DFT results

According to r2SCAN, a regular (non-defect) O atom near the SiO$_2$-on-Si(110) interface (1.0 Å into the amorphous SiO2 from interface 2, total charge +1, reaction: H in a bond of the channel → H on the interface's O) (remark: one path at one site in one model; not checked against measurements) has an E$_{TS}$ − E$_{IS}$ of 1.55 eV, an activation energy of the reverse reaction of 1.55 eV and an energy of the final state relative to the initial state of 0.00 eV.
According to optB88-vdW//rev-vdW-DF2, the reaction Ti(CH3)2Cp2* + H* → Ti(CH3)2(Cp)* + CpH* on N/Ti-terminated TiN(100) (remark: the same calculation in rev-vdW-DF2 missed its lab check; only an estimate, as no saddle converged) has an activation energy E$_a$ (reference: reactants adsorbed separately) of 1.71 eV.
At the RPBE-D3//r²SCAN+rVV10 level, HfCp(NMe2)3 adsorbed on fluorinated rutile SnO2(110), with 4.7 terminal F and 4.7 bridging F per nm² (coverage 0.78 per nm², reacted: its Hf on 2 F, rearranged, and in the adsorbate 5 Hf-C bonds opened and 1 C-N bond formed) (remark: not checked against measurements; electrons probably enter the slab's conduction band, so it's sensitive to the cell and method; depends on the slab's thickness; other products may be lower) shows an E$_{ads}$ for reactive adsorption from the gas phase (negative if exothermic) of -3.55 eV.
According to PBEsol, a 3-atom W cluster on bare IrO2(110) (unreacted with the surface) (remark: the same calculation in r2SCAN+rVV10 missed its lab check; may include a change of the surface itself; rests on an intact structure that is metastable against reacting with the surface; the thin slab distorts) has an E$_{upright}$/heaped − E$_{flat}$ of 1.12 eV.
According to DD-PBE0 on HSE06 geometries, substitutional vanadium on the Hf site in tetragonal HfSiO$_4$ (I4$_1$/amd, No. 141) (charge -1, spin 1, about Cs symmetry, nucleus: Hf with 8 O at 2.10 to 2.29 Å, 3.52 Å from the atom with the most spin) (remark: hardly checked against measurements for such a metal; the isotropic part lacks core polarization) has a Hf-177 isotropic HFCC of 2.92 MHz and a ¹⁷⁷Hf anisotropic hyperfine parameter b (A∥ = a + 2b) of 0.20 MHz.
According to r²SCAN+rVV10, ZB GaN containing 12.5% beryllium and 12.5% silicon (cation basis) (zero pressure, one Ga$_{36}$Be$_6$Si$_6$N$_{48}$ SQS) has a mean atomic charge of Ga from Bader analysis of 1.65 e, a mean atomic charge of Si from Bader analysis of 3.14 e, a mean atomic charge of Be from Bader analysis of 1.73 e and a mean atomic charge of N from Bader analysis of -1.85 e.
At the optB88-vdW//rev-vdW-DF2 level, the reaction Si3H8* → SiH3SiH2* + SiH3* on Si-terminated tetragonal MoSi2(112) precovered with 6.5 Br per nm² (1.24 nm² cell) (remark: the same calculation in rev-vdW-DF2 missed its lab check on clean surfaces' barriers; the layer has a lower arrangement that the search missed; the barrier may be too high, as the path starts above the reactants' lowest state; the surface itself rearranges; the layer rearranges into a higher form than its reference, and a lower one may exist) shows an apparent activation energy relative to the gas-phase reactant of 1.34 eV and a coverage-induced shift of the transition-state energy from its clean-surface value, both relative to the gas phase of 1.35 eV.
According to PBEsol on HSE06 geometries, a complex of substitutional Mg on the B site and substitutional C on the B site in c-BN (charge +1, spin 1/2, about Cs symmetry, nucleus: B with 4 N at 1.53 to 1.57 Å, 1.53 Å from the atom with the most spin, mean of 2 alike) has an isotropic component of the boron-11 hyperfine interaction of -7.98 MHz, a b(¹¹B) (A∥ = a + 2b) of 0.94 MHz, a nuclear quadrupole coupling constant of ¹¹B of 0.25 MHz and a site spin magnetisation (Voronoi-cell integration) of 0.003 electrons.